First-principles data

| formula | theory | energy from the start [eV] |
|---|---|---|
| Si: the Si(001) surface with 1 Cl, 1 Ge and 3 H added, structure 4adf0e | r²SCAN | -4.41 |